Calculated properties

r²SCAN predicts that a neutral As-on-Ga antisite (site 5 of 5) in As$_7$Ga$_8$P (Pmm2, #25) (32-atom supercell, referenced to the pure elements) has an E$_f$ of 2.5 eV.
GGA-PBEsol gives a Se dopant on a B site in B$_2$Rh$_5$Sc$_2$Ti (P4/mbm, #127) (substitution level 1/8) a substitution energy of 1.7 eV.
LDA predicts that CrIr$_4$ (I4/m, #87) has a calculated energy band gap of 0.0 eV.
r²SCAN gives a La dopant on a Ba site in BaZn$_2$ (Imma, #74) (substitution level 1/8) a D(E) averaged from about 0.4 eV below to about 0.4 eV above E$_F$ of 0.629 states/eV per atom.